Simulation summary

r2SCAN predicts that RhTe (space group Fm-3m) has a density of 9.47 g cm⁻³, a cohesive energy of the solid of 3.96 eV atom⁻¹ and a DOS at E_F of 0.83 per eV per atom. r2SCAN+rVV10 predicts that sodium hexafluorophosphate (NaPF6) (space group P6_322, #182) has a density of 2.32 g cm⁻³, a formation energy with respect to competing phases of 30 meV per atom and a cohesive energy of the solid of 4.21 eV atom⁻¹. Experiment gives NaPF6 (cubic, Fm-3m) a density of 2.505 g/cm³. r2SCAN gives ScMnNi2 (space group Fm-3m) a density of 6.44 g cm⁻³, a formation energy with respect to competing phases of 37 meV per atom, a cohesive energy of the solid of 4.50 eV atom⁻¹ and a DOS at E_F of 0.82 per eV per atom. PBEsol gives barium gallate (BaGa2O4) (space group I-4, #82) a density of 4.97 g cm⁻³. r2SCAN gives BaInSn (space group P-6m2, #187) a density of 5.81 g cm⁻³, a formation energy with respect to competing phases of 11 meV per atom, a cohesive energy of the solid of 3.26 eV atom⁻¹ and a DOS at E_F of 0.38 per eV per atom. r2SCAN+rVV10 gives TlBaI3 (space group P4/nmm) a density of 5.58 g cm⁻³, a formation energy with respect to competing phases of 35 meV per atom and a cohesive energy of the solid of 3.30 eV atom⁻¹. r2SCAN+rVV10 predicts that RbAgSe (space group Cmcm, #63) has a density of 4.85 g cm⁻³, a formation energy with respect to competing phases of 33 meV per atom and a cohesive energy of the solid of 3.00 eV atom⁻¹. r2SCAN+rVV10 predicts that KCa2ScO4 (space group Cmmm, #65) has a density of 3.50 g cm⁻³, a formation energy with respect to competing phases of 29 meV per atom and a cohesive energy of the solid of 5.77 eV atom⁻¹. r2SCAN+rVV10 predicts that TiNb2Cd (space group P4mm, #99) has a density of 7.92 g cm⁻³, a cohesive energy of the solid of 4.92 eV atom⁻¹ and a DOS at E_F of 0.752 per eV per atom. r2SCAN+rVV10 gives Ba3LaSbSe3 (space group P4/mmm, #123) a density of 5.28 g cm⁻³ and a cohesive energy of the solid of 4.87 eV atom⁻¹. r2SCAN predicts that vacancy-ordered double perovskite caesium zirconium chloride has a density of 3.26 g cm⁻³, a formation energy with respect to competing phases of -162 meV per atom and a cohesive energy of the solid of 3.98 eV atom⁻¹. Measurements on it find a density of 3.33 g/cm³ (cubic). r2SCAN+rVV10 gives Li8Sb3 (space group Immm, #71) a density of 3.40 g cm⁻³, a formation energy with respect to competing phases of 25 meV per atom, a cohesive energy of the solid of 2.63 eV atom⁻¹ and a DOS at E_F of 0.29 per eV per atom.